Simulation summary

RuSi [No. 221], compression ∥ [111], all other σ_ij = 0
functional: r²SCAN
remark: past the first instability in r2SCAN
(V − V_0)/V_0 at 24% strain in compression: -9.4 %
(V − V_0)/V_0 at 26% strain in compression: -9.8 %
(V − V_0)/V_0 at 28% strain in compression: -10.2 %
(V − V_0)/V_0 at 30% strain in compression: -10.4 %

ordered Hf0.5Zr0.5O2 [No. 2], Zr-site Co, atomically ordered alloy
functional: r²SCAN with HSE06 band edges
remark: less sure for a partly filled d or f shell; the host's gap may be too narrow; this method missed its lab check
charge-state transition level (0/+) referenced to the VBM: 0.88 eV
charge-state transition level (0/+) under the CBM: 4.50 eV
charge-state transition level (−/0) referenced to the VBM: 1.33 eV
charge-state transition level (−/0) under the CBM: 4.05 eV
charge-state transition level (2−/−) referenced to the VBM: 2.40 eV
charge-state transition level (2−/−) under the CBM: 2.98 eV

Cl loss from MoOCl4* to give MoOCl3* and Cl* on the Si-terminated (110) facet of Mo3Si already carrying 14.8 O adatoms per nm², simulation cell of 1.35 nm² in the surface plane
functional: r²SCAN+rVV10//rev-vdW-DF2
remark: the same calculation in rev-vdW-DF2 missed its lab check on clean surfaces' barriers; the layer has a lower arrangement that the search missed; the surface itself rearranges; the layer rearranges into a higher form than its reference, and a lower one may exist; it binds differently on the clean surface
difference in gas-referenced transition-state energy between the covered and clean surfaces (covered − clean): 3.02 eV

Mo(110)/a-Al2O3/Mo(110), Al atom (bonded to 5 O at 1.80 to 1.99 Å; 5.0 Å into the amorphous Al2O3 from the electrode's outer plane) in a stack
functional: LAK ΔSCF on r²SCAN geometries
remark: atoms' shifts narrowly missed their lab check; one small model of the interface; the stack has a lower, rebuilt form; the shift's zero is unsure by a few tenths of an eV; the frozen core made Al's shifts 12% off in test molecules
Al 2p CLS vs. mean BE in a-Al2O3 at 3–5.5 Å from the metal: 0.24 eV